DFT results

crystal; symmetry; system; functional; result
Ruddlesden–Popper V2Sr3O7; -; +1% uniaxial strain along [001]; PET-OMAD-S (machine-learned potential); volume per atom 12.1 Å^3/atom
Zn5MgO6; C222; -3% uniaxial strain along [001]; r2SCAN+rVV10; effective mass of electrons 0.22 m_0
InW3; Fm-3m; -; PET-MAD-S 1.6 (machine-learned potential); heat of formation 0.59 eV/atom
TiN; Fm-3m; on the lattice of ZrN; PBE; "average distance from each atom to its closest neighbor 2.292 Å; Ti-site bond length averaged over the 6 nearest neighbours 2.292 Å"